Simulation summary

crystal	system	theory	remark	result
interstitial H near the interface of GeO2 on Ge(001)	2.5 Å into the Ge from interface 2, bonded to 1 O at charge +1, bonded to 1 Ge at charge -1	HSE06 hybrid DFT	one site in one model; a metastable level; includes a wider rearrangement of the stack; this method missed its lab check	defect level for the vertical transition from charge 0 to -1, measured from the germanium valence band edge 0.58 eV; E_relax after vertical transition (0 → -1) 0.44 eV; defect level for the vertical transition from charge -1 to 0, measured from the germanium valence band edge -0.06 eV; E_relax after vertical transition (-1 → 0) 0.20 eV; offset ΔQ of the potential energy minima in the configuration coordinate diagram, 0/-1 4.2 amu^½ Å
missing Ge atom close to the SiO2/Ge(001) heterointerface	0.8 Å into the Ge from interface 1, at a site bonded to 2 Ge + 2 O	HSE06 hybrid DFT	one site in one model; includes a wider rearrangement of the stack; the carrier is trapped on other atoms nearby; not converged with the cell's size; this method missed its lab check; includes rebonding	defect level for the vertical transition from charge -1 to 0, measured from the germanium valence band edge -0.16 eV; E_relax after vertical transition (-1 → 0) 0.46 eV; offset ΔQ of the potential energy minima in the configuration coordinate diagram, 0/-1 21.2 amu^½ Å